Simulation summary

pristine TiN(100), dichlorobis(cyclopentadienyl)hafnium adsorbed, 1.16 nm² cell; r2SCAN+rVV10; closest Cl···Ti contact, Cl of the molecule to Ti of the surface: 2.62 Å; maximum relative elongation of the molecule's Hf–Cl bonds on adsorption: 5 %; net molecular charge in the adsorbed state (Bader partitioning): -0.55 e
gaseous FeBr2(CO)4, name: dibromotetracarbonyliron; ωB97M-V//ωB97X-D3(BJ); multiplicity of the most stable spin state: 1
ligand-exchange pathway from BBr₃ + SiH₂Cl₂ to BBr₂Cl + SiH₂BrCl in the gas phase; transition-state theory with Eckart tunneling on ωB97M-V//ωB97X-D3(BJ) (remark: not checked against measurements); log10 of the per-collision reaction probability at 100 °C in the high-pressure limit: -20.5; log10 of the per-collision reaction probability at 200 °C in the high-pressure limit: -17.3; log10 of the per-collision reaction probability at 300 °C in the high-pressure limit: -15.2; log10 of the per-collision reaction probability at 400 °C in the high-pressure limit: -13.7
low-density a-InGaZnO₄ (ρ = 5.24 g/cm³), In atom (bonded to 5 O; 2.12 Å from the defect) at an O vacancy (charge +2; the missing O was bonded to 2 In and 1 Zn; nearest metals In at 2.0 Å, In at 2.1 Å, Zn at 2.3 Å, Ga at 3.1 Å and Zn at 3.2 Å); HSE06 on r2SCAN geometries (remark: such values missed their lab check, which had only other elements; a learned potential made the glass; includes a lasting rearrangement of the glass); C_Q (e²qQ/h) of ¹¹⁵In: 259 MHz
HiPr-amd adsorbed on Al-terminated θ-CuAl2(001), HiPr-amd: N,N'-diisopropylacetamidine; rev-vdW-DF2 (remark: this method missed its lab check on binding energies); adsorption Gibbs free energy ΔG_ads(T, p) at T = 200 °C and p = 10 Pa, harmonic approximation: -0.20 eV; adsorption Gibbs free energy ΔG_ads(T, p) at T = 300 °C and p = 10 Pa, harmonic approximation: 0.15 eV; adsorption Gibbs free energy ΔG_ads(T, p) at T = 400 °C and p = 10 Pa, harmonic approximation: 0.48 eV
P42/nmc-phase HfO₂ whose cation sites are 6.25% B and whose O sites are 1.56% vacant, the vacancies compensating the dopant, stress-free, one quasi-random Hf30B2O63 cell; r2SCAN+rVV10 (remark: the tetragonal cell is distorted, and is tetragonal only on average); crystal density: 10.052 g/cm³; effective infrared-active mode frequency: 258 cm^-1
an adatom of Te on free-standing monolayer 2H-WTe2; r2SCAN+rVV10 (remark: the carrier is lower when delocalised; such values missed their lab check); ε(0/−1) − Ev: 1.65 eV; Ec − ε(0/−1): -0.47 eV; position of the 0/-1 defect transition level relative to E_vac: -3.23 eV
amorphous In-Ga-Zn oxide (In:Ga:Zn = 1:4:1), Ga atom (neighbours O at 1.87, 1.95, 1.97, 1.97, 2.11 and 2.29 Å; nearest metal Ga at 2.89 Å; 4.45 Å from the defect) at an O vacancy (charge +1; the missing O was bonded to 1 In and 1 Ga; nearest metals Ga at 1.9 Å, In at 1.9 Å, Ga at 2.7 Å, Zn at 3.0 Å and Ga at 3.6 Å); LAK on r2SCAN geometries (remark: not checked against measurements; a learned potential made the glass; the isotropic part lacks core polarization; this form is never the stable one in HSE06); A_iso(⁶⁹Ga): 40.4 MHz; ⁶⁹Ga hyperfine tensor principal component with the smallest absolute value: 38.2 MHz; ⁶⁹Ga hyperfine principal value (intermediate in magnitude): 38.3 MHz; largest-magnitude ⁶⁹Ga A-tensor principal component: 44.6 MHz
methyl-terminated amorphous SiO₂ with residual OH (2.8 Si-CH₃ and 1.4 OH per nm²), a model of SiOCH, reaction Ru(tmm)(CO)3 → Ru(tmm)(CO)2* + CO (Ru(tmm)(CO)3 = tricarbonyl(trimethylenemethane)ruthenium) at a full inhibitor layer of butanoic acid (bound by nPrCOOH + OH* → C4H7O2* + H2O; 0.7 per nm²), 1.45 nm² cell, gas at 10 Pa; transition-state theory on HSE06-D3(BJ)//r2SCAN+rVV10 (remark: not checked against measurements; an unconfirmed saddle; one patch of a glass that a learned potential made; the slab may have a lower form; with estimated vibrations); log10 of the net rate per site in s⁻¹ at 150 °C, ignoring competing reactions: -15.0; log10 of the net rate per site in s⁻¹ at 250 °C, ignoring competing reactions: -12.2; log10 of the net rate per site in s⁻¹ at 350 °C, ignoring competing reactions: -10.3
amorphous HfO₂ film on amorphous InGaZnO₄, Zn atom (bonded to 4 O at 1.93 to 2.19 Å; 0.1 Å into the amorphous HfO2 from the interface) in a stack; HSE06 (remark: one small model of the interface); ground-state intrinsic atomic orbital charge q_IAO of Zn: 1.51 e
single Au atom adsorbed on a two-monolayer pseudomorphic Au film on Ru(0001); transition-state theory on r2SCAN+rVV10 (remark: not checked against measurements; the adatom is metastable, as it's lower once it enters or rearranges the surface; the added element's arrangement is assumed; the prefactor is assumed, and may be tenfold off); single-path hopping rate in the most favorable direction at 25 °C: 2.2e+11 s⁻¹
gas-phase reaction SbH2(NHtBu) → SbH + tBuNH2; PBE0-D3(BJ) (remark: not checked against measurements); reaction enthalpy at 298 K: 71.5 kJ/mol; entropy of reaction at 298 K and 1 bar: 144 J/(mol K)